Calculated properties

monoclinic Ga2Al2N2AsP in Pm / PBE / density ρ 4.113 g/cm³ / mean nearest-neighbour distance 2.062 angstrom / mean separation ⟨d⟩ between phosphorus and its 4 closest neighbors 2.318 angstrom / mean separation ⟨d⟩ between arsenic and its 4 closest neighbors 2.371 angstrom
orthorhombic Mo3Al in Immm / PBE / density of states N(E) averaged over approximately E_F ± 0.4 eV 0.729 states/eV per atom
hexagonal NbMoS2Se2 in P-6m2, point defect Mo_Se (q = 0), supercell size: 24 atoms / rev-vdW-DF2 / density of states N(E) averaged over approximately E_F ± 0.4 eV 0.463 states/eV per atom
tetragonal WAlAs(110) surface in I4mm, 7.0 Å thick layer / PBE / WF 4.1 eV
monoclinic Sn2SSe3 in P2/m / SevenNet-0+D3(BJ) (machine-learned potential) / isotropic shear modulus μ (Hill approximation) 14.73 GPa / VRH-averaged elastic modulus E 38.88 GPa / Voigt-Reuss-Hill Poisson ratio ν_VRH 0.320
rhombohedral Sn2CGe in R3m / LDA / heat of formation 0.7 eV atom⁻¹
rhombohedral PdIr(10-11) surface in R-3m, 9.4 Å thick layer / PBE / WF 5.1 eV
monoclinic BiSb3S3Te3 in Cm / r²SCAN+D3(BJ) / cell parameter a 20.05 angstrom / unit-cell parameter b 4.121 angstrom / unit-cell edge length c 7.143 angstrom / density ρ 5.982 g/cm³ / mean nearest-neighbour distance 2.808 angstrom / angle between the a and c axes of the conventional cell 97.77 °